Simulation summary

[binary-encounter-Bethe (BEB) theory on Hartree-Fock orbitals with an ωB97M-V threshold] gaseous MgCl(NEt2), name: chloro(diethylamido)magnesium (remark: not checked against measurements): total ionization cross section at an incident electron energy of 8 eV = 0.0725 Å², total ionization cross section at an incident electron energy of 10 eV = 0.527 Å², total ionization cross section at an incident electron energy of 12 eV = 1.00 Å², total ionization cross section at an incident electron energy of 15 eV = 2.91 Å², total ionization cross section at an incident electron energy of 20 eV = 7.08 Å², total ionization cross section at an incident electron energy of 30 eV = 13.0 Å²
[transition-state theory on HSE06//r2SCAN+rVV10 with r2SCAN+rVV10's prefactor] Co_1 on clean GaN(10-10) (remark: the same calculation in r2SCAN+rVV10 missed its lab check on barriers; functionals disagree on its spin): surface-diffusion hop rate per path, lowest-barrier direction, 25 °C = 5.5 s⁻¹, surface-diffusion hop rate per path, lowest-barrier direction, 100 °C = 1300 s⁻¹, surface-diffusion hop rate per path, lowest-barrier direction, 250 °C = 640000 s⁻¹, surface-diffusion hop rate per path, lowest-barrier direction, 400 °C = 2e+07 s⁻¹
[r2SCAN+rVV10//rev-vdW-DF2] reaction CoH(PF3)4(g) + Al(C2H5)3(g) → CoAl(s) + 4 PF3(g) + 3 C2H4(g) + 2 H2(g) (remark: this method missed its lab check, putting depositions too far uphill): reaction energy (electronic) = 4.74 eV, Gibbs free energy of reaction at 200 °C and 1 bar partial pressure of each gas = -0.67 eV, Gibbs free energy of reaction at 300 °C and 1 bar partial pressure of each gas = -1.65 eV, Gibbs free energy of reaction at 400 °C and 1 bar partial pressure of each gas = -2.61 eV
[r2SCAN+rVV10] CoCp2 adsorbed on a free monolayer of h-BN, adsorbed without dissociation, 0.74/nm² (remark: not checked against measurements): energy of adsorption, negative when adsorption is favorable = -0.45 eV
[r2SCAN+rVV10//rev-vdW-DF2] reaction CoO(tmeda)* → Co(tmeda)* + O* on Co(0001), tmeda: tetramethylethylenediamine (remark: the same calculation in rev-vdW-DF2 missed its lab check; the top lies below the separated reactants or products): activation energy (Ea) relative to the adsorbed reactant state = 0.16 eV
[CCSD(T)//ωB97X-D3(BJ)] gas-phase ion-pair formation e⁻ + Se(tBu)Cl → SeCl⁻ + tBu⁺ + e⁻ (remark: not checked against measurements): thermochemical reaction threshold ΔE(0 K) = 6.98 eV
[HSE06 + Boltzmann transport with a constant relaxation time] tetragonal NbSiAs [P4/nmm], r2SCAN-relaxed structure (remark: the same calculation in r2SCAN missed its lab check on Hall coefficients for a constant mean free path; the mean Hall coefficient's sign depends on the scattering that is assumed): initial slope dρ_H/dB of the ordinary Hall resistivity for B ∥ a at 295 K (negative if electron-like) = -14.4 ×10⁻¹⁰ m³/C, ordinary part of the weak-field Hall coefficient at 295 K for H//c (RH < 0 if electron-like) = -11.1 ×10⁻¹⁰ m³/C, ordinary Hall coefficient R0 in the weak-field limit at 295 K, averaged over directions (negative for electron-like carriers) = -13.3 ×10⁻¹⁰ m³/C
[ωB97M-V//ωB97X-D3(BJ)] gas-phase reaction CF2ICF2I⁻ (weakly bound complex) → CF2ICF2 + I⁻, parent molecule: tetrafluoro-1,2-diiodoethane (remark: not checked against measurements): D(0 K) = 1.19 eV
[r2SCAN + transition-state theory with r2SCAN vibrations] Hf2Si [I4/mcm], Si on Hf's site paired with one Hf vacancy (remark: this method missed its lab check on diffusion in compounds): base-10 logarithm of the c-axis defect diffusivity in cm²/s at 300 °C = -19.0
[HSE06 ΔSCF on r2SCAN+rVV10 geometries] SiO2 (amorphous, Si-CH3 coverage 4.1 nm⁻²), Cl atom (bonded to Hf; Cl-Hf 2.40 Å; one of 2 alike) of intact adsorbed HfCl4, adsorbed at an areal density of 0.69/nm² (remark: not checked against measurements; one small patch, and a learned potential made the glass; at best metastable, as a reacted form is lower): Cl 2p3/2 core-level shift with respect to Hf-bound Cl in gaseous HfCl4 = -2.95 eV
[r2SCAN-D4/SMD//B3LYP-D4] aqueous cleavage of the Si-Si bond of Si(OSiH3)(SiH3)2-SiH3 (a cluster model of silicon under its native oxide) by water, 3 additional explicit water molecules, pure water, associative mechanism (remark: this method missed its lab check; in ωB97M-V/SMD it lies below a neighboring minimum, so is no barrier from that side): Gibbs free energy of TS3 (3 H transfers) relative to the separated reactants at 25 °C = 81.5 kJ/mol
[DFT-r2SCAN] S at the coincidence interface of Ru(0001) with β-Si3N4(0001), substituting for Ru 0.9 Å from the interface plane, one solute atom per 1.58 nm², matched at 25:3 surface cells, rotated by 30°, Si3N4 strained by 2.6% and 2.6% (remark: not checked against measurements; an idealized interface, with no sites tried inside the Si3N4): segregation energy from substitutional solution in bulk ruthenium (negative when the solute is bound) = -1.35 eV
[LAK ΔSCF on r2SCAN geometries] a-InGaZnO4, O atom (neighbours Ga at 1.97 Å (which has 4 O), Zn at 2.03 Å (5 O), In at 2.09 Å (5 O), In at 2.33 Å (4 O); 2.39 Å from the defect) at an O vacancy (charge 0; the missing O was bonded to 1 In, 2 Ga and 1 Zn; nearest metals In at 1.6 Å, Zn at 2.0 Å, Ga at 2.3 Å, Ga at 2.5 Å and Ga at 2.8 Å) (remark: not checked against measurements; a learned potential made the glass): O 1s XPS binding energy shift vs. the mean over O atoms in the defect-free film = -0.18 eV
[r2SCAN-D4//ωB97X-D3(BJ)] the gas-phase dissociative electron attachment e⁻ + CH3CHFCH3 → CH3CHF⁻ + CH3, parent molecule: 2-fluoropropane (remark: not checked against measurements): thermochemical reaction threshold ΔE(0 K) = 3.64 eV
[rev-vdW-DF2 with HSE06 band edges] diamond-cubic Ge, Te_Ge center, chemical potentials referenced to the elemental phases (remark: an unsure finite-size correction; not checked against measurements): formation energy (EF = Eg/2) = 1.80 eV, defect charge state q (EF at midgap) = 2 e
[r2SCAN+rVV10] Hf0.5Zr0.5O2:(Ca,W) in the polar Pca2₁ phase, on 6.25% and 6.25% of cation sites respectively, stress-free, one Hf14Zr14Ca2W2O64 SQS, most favourable unconstrained ferroelectric reversal path identified in a cell of 32 f.u.: volume per cation at the transition state = 34.08 Å³, calculated bandgap (at the transition state) = 3.17 eV
[transition-state theory on CCSD(T)//PBE0-D3(BJ)] the gas-phase reaction InH2I → InH + HI (remark: not checked against measurements): log10 of the high-pressure-limit unimolecular rate constant k∞ in s⁻¹ at 200 °C = -4.9, log10 of the high-pressure-limit unimolecular rate constant k∞ in s⁻¹ at 300 °C = -1.6, log10 of the high-pressure-limit unimolecular rate constant k∞ in s⁻¹ at 400 °C = 0.6
[DFT-PBEsol] a 2-atom W cluster on monolayer MoSe2, unreacted with the surface (remark: the same calculation in r2SCAN+rVV10 missed its lab check; rests on an intact structure that is metastable against reacting with the surface): energy of the heaped or upright form less the flat-lying form = 0.15 eV
[HSE06 (relaxed in HSE06)] N on O's site in amorphous In-Zn oxide (In:Zn = 1:5), at an O site originally bonded to Zn at 1.98 Å, Zn at 2.01 Å, In at 2.16 Å, In at 2.23 Å (remark: a learned potential made the glass; not checked against measurements, and a related check on crystals missed; one site in one model): effective correlation energy U_eff = -0.08 eV
[DFT-HSE06] Ga dangling bond (backed by three N) with Si in place of the Ga near the interface of Si3N4 on the polar faces of GaN, 0.6 Å deep in GaN, interface 1, Ga-face (0001) GaN/Si3N4 (remark: one site in one model): total spin magnetic moment (q = +1) = 1 μ_B, nearest-neighbor distance of the Si atom, to N, charge state +1 = 1.768 Å, atomic charge of Si in the intrinsic atomic orbital basis, charge state +1 = 1.09 e, highest Hirshfeld atomic spin density, on Si, q = +1 = 0.54 μ_B
[one-shot HSE06 on r2SCAN+rVV10 orbitals and geometries] M-phase (P21/c) Hf0.5Zr0.5O2 (100) film with 6 layers of metal ions and vacuum on both sides, Hf and Zr ordered on alternate planes, bare 2×1 slab (remark: not checked against measurements; the k-mesh can miss a band edge): ionisation energy I (mean of top and bottom faces) = 8.27 eV, average electron affinity (EA) of the top and bottom surfaces = 3.10 eV, calculated bandgap (counting any surface states) = 5.17 eV
[RPBE at r2SCAN's lattice] β-Si3N4 [P63/m], Mg on Si's site next to O on N's site, charge -1, Cs symmetry: ⟨d(O–Si)⟩ over 2 Si neighbors of the defect O = 1.691 Å
[transition-state theory on ωB97M-V//PBE0-D3(BJ)] gas-phase reaction Se(OiPr)2 + H2O → Se(OH)(OiPr) + iPrOH (remark: not checked against measurements; the barrier from the reactants' complex may be much higher): lg(k′/s⁻¹) at 200 °C and 100 Pa coreactant partial pressure, pseudo-first-order = -11.1, lg(k′/s⁻¹) at 300 °C and 100 Pa coreactant partial pressure, pseudo-first-order = -8.8, lg(k′/s⁻¹) at 400 °C and 100 Pa coreactant partial pressure, pseudo-first-order = -7.1
[RPBE] single Sb adatom on the Ru(0001) surface, adsorption only, no surface reaction (remark: the same calculation in r2SCAN+rVV10 missed its lab check): energy gain on adsorption of an isolated atom, E(slab) + E(free atom) − E(adatom/slab) = 3.93 eV
[DFT-r2SCAN] rock salt GaN with Zn on 16.7% of the cation sites and Si on 16.7% of the cation sites, stress-free, one quasi-random Ga32Zn8Si8N48 cell (remark: the same calculation in r2SCAN+rVV10 missed its lab check): energy relative to the wurtzite phase = 872.7 meV per formula unit
[DFT-HSE06] O vacancy near the (0001)-oriented 4H-SiC/Al2O3 interface, 1.8 Å into the amorphous Al2O3 from interface 2, the C face, (000-1), of 4H-SiC against Al2O3, at a site bonded to 3 Al, Fermi level at the VBM of 4H-SiC, against O2 molecules (remark: one site in one model; not converged with the cell's size; not checked against measurements): ΔHf (q = -2) = 11.41 eV
[PBE0-D3(BJ)//ωB97X-D3(BJ)] gaseous RuO2F2, name: difluorodioxoruthenium: singlet–triplet splitting ΔEST (triplet minus singlet, no ZPE) = 0.12 eV
[ωB97M-V/SMD//B3LYP-D4] 2nd Si-N scission intermediate (Si nitride model cluster: Si(NH2)2F-NHSiH3, etchant: HF, solvent: water), 2 further explicit waters, etchant at 1 mol/L, associative path; at this point: adduct: Wiberg index of the scissile Si–N bond to the leaving group = 0.64, IAO charge on the central Si atom = 1.85 e, leaving-nitrogen IAO charge = -1.20 e, Si-O Wiberg bond order (new bond) = 0.58
[rev-vdW-DF2] hydroxylated α-Al2O3(0001) (15.3 bridging OH/nm²), band of the bend of OH bonded to Hf (mixed with the bend of OH bonded to two Al; one mode per cell) at the reacting site after the step O-HfCl3* + H2O → O-HfCl2(OH)* + HCl (earlier: HfCl4 binds at O-H and loses Cl as HCl), cell area 1.4 nm² (remark: such values missed their lab check in r2SCAN+rVV10; the product may have lower forms; less sure, as it couples to atoms that were held): harmonic wavenumber = 487 cm^-1
[r2SCAN+rVV10] wurtzite GaN doped with 16.7% La on the cation sites, (0001) film, +2% biaxial strain, one Ga40La8N48 SQS (remark: not checked against measurements): vL along c at constant D = 6.79 km/s
[ωB97M-V//ωB97X-D3(BJ)] gaseous CHF2, name: difluoromethyl radical: E(cation//cation) − E(cation//neutral) = -1.40 eV
[LAK on r2SCAN geometries] amorphous oxide with a metal composition of In:Ga:Zn = 2:2:1, 14 Zn atoms, quenched, defect-free, sample ID 7 (remark: such values missed their lab check; a learned potential made the glass): overall mean magnitude of the ⁶⁷Zn NMR quadrupolar coupling C_Q = 20.9 MHz, mean absolute value of C_Q (e²qQ/h) for ⁶⁷Zn in the 11 ZnO4 polyhedra = 18.7 MHz